Calculated properties

Q: What does r²SCAN give for rhombohedral ordered Mg0.75Zn0.25O in No. 166?
A: The κ_l,avg (300 K) is 12.72 W/(m·K), the phonon thermal conductivity perpendicular to the c-axis at room temperature is 15.93 W/(m·K), the c-axis lattice thermal conductivity at room temperature is 6.290 W/(m·K) and the isotopically pure lattice thermal conductivity κ_pure at room temperature, averaged over x, y and z is 13.33 W/(m·K).

Task: estimate the GGA-PBEsol result for cubic Ca2CdSi in No. 225.
Answer: bulk modulus 44 GPa

Task: estimate the PET-MAD-S 1.6 (machine-learned potential) result for orthorhombic Ga3BP3Sb in No. 38.
Answer: formation energy -0.3 eV/atom

Task: estimate the MACE-MPA-0 (machine-learned potential) result for orthorhombic Pt2CuGa in No. 47.
Answer: average volume per atom 14 A^3/atom

Q: What does BEEF-vdW give for orthorhombic BaRhSiGe2 in No. 42?
A: The DOS within ~0.4 eV of E_F is 0.454 states/eV per atom and the mixing enthalpy with respect to I4mm BaRhGe3 and I4mm BaRhSi3 is 18.32 meV/atom.

Task: estimate the rSCAN result for CsRbSe in F-43m.
Answer: theoretical band gap 2.1 eV

Task: estimate the r²SCAN result for orthorhombic Mg2ZnO3 in No. 71.
Answer: longest Mg–neighbour distance in the first coordination sphere 2.111 Å

Q: What does r²SCAN give for tetragonal Ti2W in No. 139 (+3% biaxial strain in the (001) plane)?
A: The average volume per atom is 17 A^3/atom.

Q: What does rev-vdW-DF2 give for orthorhombic V2BC in No. 38?
A: The formation energy is -0.6 eV/atom.

Task: estimate the M06-SX result for InAlPAs in P-4m2.
Answer: theoretical band gap 1.9 eV

Task: estimate the r²SCAN result for rhombohedral ZnSiN2 in No. 160.
Answer: lattice parameter along the a axis 3.055 Å, length of lattice vector c 15.56 Å, density 4.811 g/cm³, nearest-neighbor distance averaged over all atoms 1.775 Å, d_min(Zn–first shell) 1.936 Å and longest Zn–neighbour distance in the first coordination sphere 2.109 Å

Q: What does r²SCAN give for orthorhombic ZnPt2In in No. 63?
A: The density is 14.81 g/cm³, the nearest-neighbor distance averaged over all atoms is 2.728 Å, the lattice parameter along the a axis is 5.749 Å, the b lattice parameter is 9.599 Å, the length of lattice vector c is 4.636 Å and the mean bond length between the Zn site and its 12 nearest neighbours is 2.838 Å.

Q: What does GGA-PBEsol give for Pb8SSe3Te4 in R-3m?
A: The bulk modulus is 50 GPa.

Task: estimate the PBEsol+DMFT result for Hf2Mo in Cmcm.
Answer: largest persistent d-electron local moment in the paramagnet 0.172 μ_B, max. d-shell μ_inst 1.722 μ_B and quasiparticle mass enhancement factor m*/m_b 1.066

Task: estimate the vdW-DF-C09 result for tetragonal HgAg2SiS4 in No. 121.
Answer: theoretical lowest direct bandgap 0.737 eV

Q: What does GGA-PBEsol give for orthorhombic ordered Mg1.5Zn0.5Au in No. 65?
A: The average volume per atom is 17 A^3/atom.

Task: estimate the r²SCAN result for cubic LaYCu2 in No. 225 (remark: doubtful).
Answer: average Fermi velocity 4.138 10⁵ m/s

Q: What does HSEsol give for orthorhombic NaLi2Se9 in No. 44?
A: The average volume per atom is 23 A^3/atom.

Q: What does GGA-PBEsol give for Ni4Sn5Ge3 in P-43m (+2.4% uniaxial strain along [001]) (remark: without LO-TO splitting)?
A: The ω_max(Γ) is 217 1/cm.

Experimentally, Mn4N (Pm-3m) at ambient pressure has a saturation moment per atom of 0.24 μB (0 K, magnetization).
Q: What does GGA-PBEsol give for antiperovskite Mn4N in Pm-3m (at 3 GPa)?
A: The total magnetic moment per atom is 0.3 μB/atom.

Q: What does HSE give for trigonal Cu2InSb2 in No. 164?
A: The average volume per atom is 22 A^3/atom.

Q: What does HSE give for hexagonal Pd2Si3 in No. 194 (+2.4% uniaxial strain along [0001], other dimensions held)?
A: The DOS within ~0.2 eV of E_F is 0.230 states/eV per atom.

Task: estimate the r²SCAN result for cubic Ba2HfPtO6 in No. 225.
Answer: lowest Γ-point phonon frequency excluding acoustic modes (imaginary reported as negative) 120.7 1/cm, κ_l,avg (300 K) 9.279 W/(m·K) and isotopically pure lattice thermal conductivity κ_pure at room temperature, averaged over x, y and z 9.334 W/(m·K)

Q: What does GGA-PBEsol give for Ti2ZnGa in I4/mmm?
A: The average volume per atom is 15 A^3/atom.

Q: What does HSE03 give for SrSe2 in I4/mmm?
A: The theoretical band gap is 0.0 eV.

Q: What does PET-OMAD-S (machine-learned potential) give for trigonal PbPtWO6 in No. 149?
A: The lowest Γ-point phonon frequency excluding acoustic modes (imaginary reported as negative) is 52.27 1/cm.

Task: estimate the r²SCAN result for monoclinic ordered Sn0.25Si0.75 in No. 10 (remark: without LO-TO splitting).
Answer: ω_max(Γ) 475 1/cm

Q: What does HSE give for rhombohedral SrGe2 in No. 166 (remark: doubtful: it includes the strain energy of another functional's geometry)?
A: The formation energy is -0.5 eV/atom.

Task: estimate the HSE result for orthorhombic LiBaN in No. 62.
Answer: theoretical lowest direct bandgap 1.243 eV

Q: What does MS-B86bl give for rhombohedral BaLa2Ru in No. 160?
A: The formation energy is -0.1 eV/atom.

Task: estimate the r²SCAN result for hexagonal TlCoCl3 in No. 194 (-1.6% biaxial strain in the (10-10) plane) (remark: doubtful: the cells may be in different spin or electronic states, so their differences needn't come from the stated change; without LO-TO splitting).
Answer: ω_max(Γ) 293 1/cm

Experiment gives Mg0.5Zn0.5O (alloy) a band gap of 4.5 eV (film, metastable solid solution).
Q: What does HSE give for trigonal ordered Mg0.5Zn0.5O in No. 156 (+2% biaxial strain in the (0001) plane)?
A: The theoretical band gap is 3.4 eV.